DFT results

W₂NbSi₆ [No. 69] (under uniaxial strain of -2% in the [001] direction) was studied in DFT-PBEsol, where its electronic density of states near the Fermi level (within about 0.2 eV) equals 0.272 states/eV per atom, its ΔE vs. the undeformed cell equals 7.996 meV per atom and its applied uniaxial stress (σ > 0 for tension) equals -9.281 GPa.
HfTi3O8 [P-4m2] was studied in DFT-PBE, where its length of lattice vector a equals 3.859 Å, its c-axis lattice parameter equals 9.927 Å, its theoretical density equals 5.057 g/cc, its average nearest-neighbor distance equals 1.980 Å, its shortest center-to-vertex distance in the Ti coordination polyhedron equals 1.967 Å and its distance from Ti to its farthest first-shell neighbor equals 2.012 Å.
PtNiGeSi [Pm] was studied in DFT-PBEsol, where its E_form equals -0.55 eV/atom.
Within rev-vdW-DF2, cubic SrHfO3 [Pm-3m] is found to have a cell volume per atom of 13.9 Å3/atom.
Within PBE+U, gadolinium tantalate (GdTaO₄) [No. 13] is found to have a highest spin moment of any atom of 6.839 μ_B.
Mg₄CaBaAs₄ [No. 10] (-2.4% (001) biaxial strain) was studied in DFT-PBEsol, where its cell volume per atom equals 24.0 Å3/atom.
Within SCAN, SnPb3CGe3 [Cm] (remark: doubtful) is found to have an electronic density of states near the Fermi level (within about 0.2 eV) of 0.131 states/eV per atom.
Within DFT-PBE, Ti₂SnPb₃O₉ [No. 25] (+3.6% (010) biaxial strain, out-of-plane dimension fixed) is found to have an electron effective mass m* of 0.98 m_e.
ordered Ti₀.₅Hf₀.₅C [No. 160] was studied in TPSS, where its electron effective mass m* equals 0.47 m_e.
Within DFT (LDA), B₄N₃P [No. 25] is found to have a harmonic mean of the directional hole effective masses of 0.450 m_e.
Within DFT (r2SCAN), CoBa₂B₂O₆ [No. 12] is found to have a net spin moment of 0.00 μB/atom.
ordered Sn₀.₁Si₀.₄Ge₀.₅ [No. 82] was studied in DFT (r2SCAN), where its cell volume per atom equals 22.5 Å3/atom.
Nb₃Zr₂C₂N₃ [No. 160] (at 3 gigapascals) was studied in DFT-PBEsol, where its electronic density of states near the Fermi level (within about 0.2 eV) equals 0.329 states/eV per atom.
In experiments on LiF (Fm-3m), the Debye temperature is 732 K (measured at about half the Debye temperature). Within DFT-PBE, LiF [Fm-3m] is found to have an elastic Debye temperature θD of 711.0 K.
Within DFT-PBEsol, Zn3InScO6 [R3m] (+1% uniaxial strain along [11-20]) is found to have a harmonic mean of the directional hole effective masses of 1.116 m_e, a ΔE vs. the undeformed cell of 0.466 meV per atom and an applied uniaxial stress (σ > 0 for tension) of 1.281 GPa.
NiCoPt2 [Cmmm] (-2% biaxial strain in the (010) plane) was studied in DFT-PBEsol, where its length of lattice vector a equals 5.237 Å, its b-axis length equals 7.393 Å, its c-axis lattice parameter equals 2.617 Å, its theoretical density equals 16.64 g/cc, its average nearest-neighbor distance equals 2.616 Å and its shortest center-to-vertex distance in the Ni coordination polyhedron equals 2.616 Å.
Within DFT-PBE, TiTa₃P₄ [No. 221] is found to have a cell volume per atom of 16.1 Å3/atom.
ordered Sn₀.₂Si₀.₈C [No. 156] (-3% uniaxial deformation along [11̄00], cell otherwise fixed) was studied in GFN1-xTB (tight binding), where its harmonic mean of the directional hole effective masses equals 1.114 m_e, its ΔE vs. the undeformed cell equals 13.62 meV per atom and its applied uniaxial stress (σ > 0 for tension) equals -12.76 GPa.
Zn₂Cd₂SeSTe₂ [No. 156] (in the Hg₂Zn₂SeSTe₂ lattice) was studied in DFT-PBEsol, where its average nearest-neighbor distance equals 2.504 Å and its average distance from the Cd site to its 4 nearest neighbors equals 2.658 Å.
Within DFT-PBE, Tb3MnB7 [Cmcm] is found to have an E_form of -0.58 eV/atom.
Within revPBE, V₃N₅ [No. 63] is found to have a calculated band gap Eg of 0.00 eV.
Within DFT-PBE, ordered Sn₀.₁Ge₀.₁Si₀.₈ [No. 160] (-0.75% (0001) biaxial strain) is found to have a length of lattice vector a of 3.934 Å, a c-axis lattice parameter of 48.85 Å, a theoretical density of 3.165 g/cc, an average nearest-neighbor distance of 2.388 Å, a shortest center-to-vertex distance in the Sn coordination polyhedron of 2.513 Å and a distance from Sn to its farthest first-shell neighbor of 2.613 Å.
RbNiGe3O8 [C2] was studied in PBE+U, where its highest spin moment of any atom equals 2.130 μ_B.
Within RPBE, Cu₃MoTi₂ [No. 156] (at 15 gigapascals) is found to have an electronic density of states near the Fermi level (within about 0.2 eV) of 0.895 states/eV per atom.